{"formula": "MgZnF4", "sg": "I41md", "xc": "vdW-DF-cx", "remark": "doubtful: it includes the strain energy of another functional's geometry", "ΔH_mix relative to MgF2 (P42/mnm) and ZnF2 (P42/mnm) [meV atom⁻¹]": 1.435}